First-principles data

| Crystal | Symmetry | Case | Method | Remark | Result |
|---|---|---|---|---|---|
| NiAgCu<sub>12</sub>Ge<sub>2</sub> | #44 | -2.4% equibiaxial strain in (001) | PET-OMat-S (machine-learned potential) | - | E<sub>strain</sub> 8.143 meV per atom; average in-plane stress (tensile positive) -4.598 GPa |
| LaCr<sub>2</sub>Si<sub>2</sub> | #139 | under uniaxial strain of +1.6% in the [110] direction, other dimensions fixed | MACE-MPA-0 (machine-learned potential) | - | E<sub>strain</sub> 2.074 meV per atom; uniaxial tensile stress (negative in compression) 2.295 GPa |
| cubic SrNbO<sub>3</sub> | - | +0.8% equibiaxial strain in (111) | CHGNet 0.3.0 (machine-learned potential) | - | E<sub>strain</sub> 0.821 meV per atom; average in-plane stress (tensile positive) 1.220 GPa |
| Y<sub>8</sub>Pd | #189 | under biaxial strain of -2.4% in the (0001) plane, other dimensions fixed | MEAM (force field) | - | E<sub>strain</sub> 13.40 meV per atom; average in-plane stress (tensile positive) -3.063 GPa |
| Be<sub>2</sub>F<sub>3</sub>I | #8 | +1.5% strain applied along the [010] axis | r²SCAN+D3(BJ) | - | E<sub>strain</sub> 1.259 meV per atom; uniaxial tensile stress (negative in compression) 1.638 GPa |
| SnGe<sub>4</sub>Si<sub>7</sub> | #8 | -1% equibiaxial strain in (010) | DFT (r2SCAN) | - | E<sub>strain</sub> 2.809 meV per atom; average in-plane stress (tensile positive) -2.043 GPa |
| In7GaP2As6 | Pmm2 | +2% biaxial strain in the (001) plane, other dimensions held | DFT (r2SCAN) | - | E<sub>strain</sub> 8.699 meV per atom; average in-plane stress (tensile positive) 2.507 GPa |
| In<sub>2</sub>Al<sub>4</sub>AsPSb<sub>4</sub> | #8 | under +2.25% shear between [001] and [010] | vdW-DF2 | doubtful: the k-mesh, or the interpolation on it, may be too coarse | E<sub>strain</sub> 0.893 meV per atom; shearing stress 0.464 GPa |
| Ca4Bi2O | I4/mmm | +3% biaxial strain in the (100) plane | PET-OMat-S (machine-learned potential) | - | E<sub>strain</sub> 12.78 meV per atom; average in-plane stress (tensile positive) 2.399 GPa |
| Ba2SrWO6 | C2/m | +2.25% biaxial strain in the (010) plane, other dimensions held | DFT-PBEsol | - | E<sub>strain</sub> 11.31 meV per atom; average in-plane stress (tensile positive) 5.259 GPa |
| Ti<sub>2</sub>PtAl<sub>3</sub> | #194 | +3% equibiaxial strain in (0001) | EAM (force field) | - | E<sub>strain</sub> 8.378 meV per atom; average in-plane stress (tensile positive) 2.700 GPa |
| scheelite-type ZrGeO<sub>4</sub> | - | under +2.25% shear between [100] and [001] | rigid-ion Morse (force field) | - | E<sub>strain</sub> 1.488 meV per atom; shearing stress 2.003 GPa |
| dolomite CaMgC<sub>2</sub>O<sub>6</sub> | #148 | +1.6% strain applied along the [11-20] axis | PET-OMAD-S (machine-learned potential) | - | E<sub>strain</sub> 1.198 meV per atom; uniaxial tensile stress (negative in compression) 2.204 GPa |
| BaAg2MnS4 | I222 | +2.25% shear strain between [001] and [100] | SevenNet-0 (machine-learned potential) | doubtful: it relaxed to a cell whose proportions differ from the given one's by over 8% | E<sub>strain</sub> 0.356 meV per atom; shearing stress 0.219 GPa |
| stannite-type Cu2HgSnTe4 | - | +3% (100) biaxial strain, out-of-plane dimension fixed | optPBE-vdW | - | E<sub>strain</sub> 14.24 meV per atom; average in-plane stress (tensile positive) 2.295 GPa |
| WMo<sub>11</sub> | #71 | under +5.4% shear between [001] and [010] | PET-MAD-S 1.6 (machine-learned potential) | - | E<sub>strain</sub> 14.26 meV per atom; shearing stress 5.237 GPa |